When Sn2CSi5 (Cmm2, no. 35) (at 2 GPa) is calculated with r2SCAN meta-GGA, the a-axis length is 7.565 Å, the b-axis lattice constant is 7.707 Å, the length of lattice vector c is 5.475 Å, the calculated density is 4.056 g/cc, the mean NN distance is 2.198 Å and the shortest Sn–X distance (X in the first shell) is 2.280 Å.
We ran DFT (PBE) on AgAu2Sn (F-43m, no. 216) and found that its a-axis length is 6.818 Å, its calculated density is 13.01 g/cc and its mean NN distance is 2.952 Å.
When Fe7Pd (Cmmm, no. 65) (+2% uniaxial strain along [100]) is calculated with DFT (PBE), the a-axis length is 2.964 Å, the b-axis lattice constant is 4.133 Å, the length of lattice vector c is 16.10 Å, the calculated density is 8.373 g/cc, the mean NN distance is 2.465 Å and the shortest Pd–X distance (X in the first shell) is 2.543 Å.
We ran DFT (PBE) on ScNbVMo (Pm, no. 6) (+2.25% uniaxial strain along [100]) and found that its a-axis length is 2.890 Å, its calculated density is 6.890 g/cc, its mean NN distance is 2.690 Å, its shortest Sc–X distance (X in the first shell) is 2.774 Å and its ⟨ε⊥⟩ is -0.824 %.
We ran PBE+U on Cs2KFe2O4 (Cc, no. 9) and found that its a-axis length is 6.488 Å, its b-axis lattice constant is 17.59 Å, its length of lattice vector c is 6.775 Å and its conventional unit cell angle β is 116.4 degrees.
When Sr2PbTi3O9 (P4/mmm, no. 123) is calculated with r2SCAN meta-GGA, the a-axis length is 3.921 Å, the length of lattice vector c is 11.77 Å, the calculated density is 6.146 g/cc, the mean NN distance is 2.119 Å, the shortest Ti–X distance (X in the first shell) is 1.952 Å and the largest Ti–ligand distance in the first coordination shell is 1.979 Å.
We ran DFT (PBE) on ordered Mg0.375Cd0.25Zn0.375O (P3m1, no. 156) (+3% uniaxial strain along [1-100]) and found that its a-axis length is 3.422 Å, its length of lattice vector c is 21.66 Å, its calculated density is 4.798 g/cc, its mean NN distance is 2.016 Å, its shortest O–X distance (X in the first shell) is 1.985 Å and its largest O–ligand distance in the first coordination shell is 2.242 Å.
We ran DFT (PBEsol) on LuAgS2 (I4_1/amd, no. 141) and found that its a-axis length is 5.294 Å, its length of lattice vector c is 11.51 Å, its calculated density is 7.148 g/cc, its mean NN distance is 2.655 Å, its shortest Lu–X distance (X in the first shell) is 2.654 Å and its largest Lu–ligand distance in the first coordination shell is 2.656 Å.